DFT results

Task: estimate the HSE06+D3(BJ) result for HgCdTe₂ (P2₁/c, monoclinic).
Answer: computed E_g (direct) 1.227 eV and hole conductivity effective mass (directional harmonic mean) 0.272 mₑ

Q: What does PBEsol give for a neutral Ca_Pu center in PuCaO₄ (R3̄m, rhombohedral) (24-atom cell)?
A: The max. displacement of host atoms is 0.969 angstrom.

Task: estimate the HISS result for GaAg₂BS₄ (I4̄, tetragonal).
Answer: computed E_g (direct) 3.510 eV and hole conductivity effective mass (directional harmonic mean) 0.808 mₑ

Task: estimate the WC result for a neutral Vac_O center (site 7 of 8) in ζ-vanadium pentoxide (42-atom cell, O-rich) (remark: doubtful: it includes the strain energy of another functional's geometry).
Answer: formation energy 2.18 eV

Q: What does rVV10 give for a Te_Se center (next to 1 Mo and 2 Ti) in NbMo₂TiSe₈ (Pmm2, orthorhombic) (1 in 16)?
A: The average DOS within approximately ±0.4 eV of the Fermi level is 0.662 states/eV per atom.

Q: What does PBEsol give for a neutral Si vacancy (site 6 of 13) in Ge2Si13C (Cm) (32-atom cell)?
A: The average DOS within approximately ±0.4 eV of the Fermi level is 0.187 states/eV per atom.

Q: What does HSE06 give for a (110) film of WIr (about 8 Å thick, with Rh for the outermost Ir)?
A: The computed energy band gap is 0.00 eV.

Task: estimate the HSE06 result for a Se_Sb center (site 1 of 2) in In₂AsSb (P1, triclinic) (1 in 8) (remark: doubtful).
Answer: substitutional energy -0.08 eV

Q: What does r2SCAN+SOC give for Cu4SnPb7 (P-43m)?
A: The mixing energy relative to CuSn₂ and CuPb₂ in the Fm3̄m structure is 6.264 meV atom⁻¹.

Q: What does MACE-MPA-0 (machine-learned potential) give for Ba6SiGeO2 (I-42m)?
A: The mean atomic volume is 31.5 Å3/atom.

Q: What does HISS+SOC give for a (101̄0)-oriented SnIn₂Rh₂ surface (P3̄m1, trigonal) (11.5 Å film)?
A: The work function Φ is 4.53 eV.

Q: What does r2SCAN+D3(BJ) give for a Bi_Sn center in SnVS₂Se₂ (P3̄m1, trigonal) (1 in 4)?
A: The lattice parameter a is 3.583 angstrom, the cell length c is 11.99 angstrom, the average distance from the dopant site to its 6 nearest neighbors is 2.669 angstrom and the change in average atomic volume is 1.650 %.